r2SCAN meta-GGA gives the (210) tetragonal Al5Os8Re2Ta5 surface (I4/m, No. 87) a work function Φ of 4.80 eV.
r2SCAN meta-GGA gives monoclinic Au2O5Pt (C2/m, No. 12) a calculated density of 9.07 g/cc, an E_hull (compound itself excluded from the hull) of 54 meV per atom, an atomization energy per atom of 3.61 eV atom⁻¹ and a N(E_F) of 0.20 per eV per atom.
PBEsol+DMFT at 600 K gives monoclinic Ni2O4Sr (P2_1/m, No. 11) a magnetic-ion share of the DOS at whichever edge of that gap has the smaller share of 0.00 %.
r2SCAN meta-GGA gives tetragonal AlCo3 (P4/mmm, No. 123) a magnetisation μ_0M computed with the r²SCAN functional of 1.24 T.
r2SCAN meta-GGA gives orthorhombic Cs2KO6Os (Pmn2_1, No. 31) (remark: the magnetic order is undecided) a magnetic moment of 0.10 μ_B/atom.
diffusion Monte Carlo on cohesion (with LDA's fixed nodes, against r2SCAN) predicts that orthorhombic B4Mg (Pnma, No. 62) has a DMC correction to the cohesive energy of -0.19 eV atom⁻¹.
r2SCAN meta-GGA gives Sr5O3 (P4/nmm) a magnetic moment of 0.00 μ_B/atom.
r2SCAN meta-GGA gives Zn3Ti2N4 (Cm) a magnetic moment of 0.00 μ_B/atom.
r2SCAN meta-GGA gives rhombohedral PuCmFe4 (R-3m, No. 166) an elastic shear modulus of 25 GPa and a Young's modulus (Y) of 70 GPa.
r2SCAN+U gives rhombohedral MnNaO3Sc (R3m, No. 160) a formation energy of -2.77 eV atom⁻¹.
r2SCAN meta-GGA gives trigonal LiMgN8Sc5V2 (P3m1, No. 156) a calculated density of 4.30 g/cc, an E_hull (compound itself excluded from the hull) of 108 meV per atom, an atomization energy per atom of 5.82 eV atom⁻¹ and a N(E_F) of 0.10 per eV per atom.
r2SCAN meta-GGA predicts that monoclinic AlInO4Sn (Pc, No. 7) has a volume of 13.1 Å^3/atom.